(0001) surface of β-Si₃N₄ with 6.0 NH₂ nm⁻² and 6.0 NH nm⁻², etch step (*N)2(*NH)Si(NH2) + HF(g) + NH3(g) → (*N)2SiF(NH2)···*NH2 + NH3(g) (HF adding across the Si-N back bond (to *NH), with NH3 as the proton's relay), in-plane supercell area: 1.50 nm2 | r2SCAN+rVV10 | zero-point vibrational energy correction to the barrier from the adsorbed state: -0.04 eV | zero-point vibrational energy correction to the TS energy, with separated reactants as the zero of energy: 0.13 eV | ΔZPE for co-adsorbing both reactant molecules prior to reaction: 0.17 eV | difference in zero-point vibrational energy between the separated products and the separated reactants: 0.15 eV
α-cristobalite SiO2(101) with 4.9 single silanols per nm², reaction O-AlEt2* + H2O → O-AlEt(OH)* + C2H6 (co-reactant's ligand exchange; following O-H* + AlEt3 → O-AlEt2* + C2H6; the grafted Al is bonded to one O and one OH of the surface), 1.63 nm² cell | r2SCAN+rVV10 | zero-point correction to Ea from the adsorbed state: -0.13 eV | ZPE correction to the apparent activation barrier, measured from the separated reactants: -0.02 eV | ZPE contribution to the adsorption energy of the precursor state before reaction: 0.11 eV | zero-point vibrational contribution to the energy of reaction, from isolated reactants to isolated products: 0.06 eV
H-covered Si(001)-2×1, with its top two layers of Ge, reaction H* + H* → H2(g) (recombinative desorption; both atoms leave one Ge atom) with both atoms from the first of two neighbouring top atoms that aren't dimerised (GeH-H and GeH-H), 2.36 nm² cell | r2SCAN+rVV10 | zero-point correction to the activation barrier: -0.12 eV | zero-point vibrational energy (ZPVE) correction to the reaction energy for forming the separated products: -0.13 eV
Cl-Si(100) surface (2×1, 1 Cl on each dimer atom), etch step (*Si)2(*SiCl)SiCl + H2O(g) → (*Si)2SiCl(OH) + *SiHCl (H2O breaking the Si-Si dimer bond), lateral cell size: 1.18 nm² | r2SCAN+rVV10 | ZPE(TS) − ZPE(adsorbed reactant): -0.10 eV | change in zero-point energy from the separated reactants to the transition state: -0.03 eV | zero-point contribution to the adsorption energy of the reactant: 0.07 eV | zero-point term in the energy of reaction, referenced to the separated reactants: 0.02 eV
amorphous Al₂O₃ (7.2 OH/nm²), etch step *Al + *OH + HBr(g) → *Al-Br + H2O(g) (HBr turning OH into H2O), in-plane supercell area: 1.11 nm2 | r2SCAN+rVV10 (remark: one patch of a glass that a learned potential made; other bonds change too; the saddle covers only a later part of the step; the surface is metastable, as it has a lower form) | ZPE correction to the activation energy (from the start of the reaction path): -0.01 eV | zero-point vibrational energy correction to the TS energy, with separated reactants as the zero of energy: 0.18 eV
Ge(111), with one Cl on each top Ge atom, etch step (*Ge)3GeCl + H(g) → (*Ge)2GeHCl + *Ge• (H• breaking the Ge-Ge back bond), 1.25 nm² cell | r2SCAN+rVV10 (remark: the saddle may be that of another motion) | zero-point vibrational energy correction to the barrier from the adsorbed state: 0.02 eV | zero-point vibrational energy correction to the TS energy, with separated reactants as the zero of energy: 0.05 eV
GaN(0001) with co-adsorbed H on surrounding sites, reaction NH3(g) + CH3* → NH2* + CH4(g) (exchange with a surface group; the molecule's H atom bonds to the surface group's C atom, and the rest of the molecule stays on the surface) at a surface Sc atom next to Ga, 3/4 ML H, with an H-terminated Ga neighbour, 1.05 nm² supercell | r2SCAN+rVV10 | zero-point correction to Ea from the adsorbed state: -0.12 eV | ZPE correction to the apparent activation barrier, measured from the separated reactants: 0.02 eV | ZPE contribution to the adsorption energy of the precursor state before reaction: 0.14 eV | zero-point vibrational contribution to the energy of reaction, from isolated reactants to isolated products: 0.10 eV
AlN(10-10) surface terminated by one NH₂ per top-layer Al and one H per top-layer N, reaction N-H* + Hf(NEtMe)4 → N-Hf(NEtMe)3* + HNEtMe (first ligand exchange), 0.93 nm² simulation cell | r2SCAN+rVV10 (remark: crowded by its periodic images) | zero-point correction to Ea from the adsorbed state: -0.12 eV | ZPE correction to the apparent activation barrier, measured from the separated reactants: -0.09 eV
otherwise H-terminated 4H-SiC(000-1) with bilayer steps, reaction SiCl4(g) → SiCl3* + Cl* (dissociative adsorption; SiCl3 goes to the C atom and Cl to the Si atom) at an atom of a step's edge and a top atom bonded to it (bare Si and bare C), 2.62 nm² simulation cell | r2SCAN+rVV10 | zero-point correction to Ea from the adsorbed state: 0.00 eV | ZPE correction to the apparent activation barrier, measured from the separated reactants: 0.02 eV | ZPE contribution to the adsorption energy of the precursor state before reaction: 0.02 eV | change in the product's energy relative to the separated reactants on including ZPE: 0.05 eV
hydroxylated monoclinic HfO2(-111), with 2.3 terminal OH and 2.3 bridging OH per nm², reaction O-H* + O-Hf(NMe2)3* → (O)2Hf(NMe2)2* + HNMe2 (later ligand exchange; following O-H* + Hf(NMe2)4 → O-Hf(NMe2)3* + HNMe2; the grafted Hf is bonded to two O of the surface), 1.31 nm² cell | r2SCAN+rVV10 | zero-point correction to the activation barrier: -0.15 eV | zero-point vibrational energy (ZPVE) correction to the reaction energy for forming the separated products: -0.04 eV
Cu(111) clean surface, reaction aniline → NHPh* + H* (dissociative adsorption), 0.88 nm² simulation cell | r2SCAN+rVV10 | zero-point correction to Ea from the adsorbed state: -0.29 eV | ZPE correction to the apparent activation barrier, measured from the separated reactants: -0.25 eV | ZPE contribution to the adsorption energy of the precursor state before reaction: 0.04 eV | change in the product's energy relative to the separated reactants on including ZPE: -0.17 eV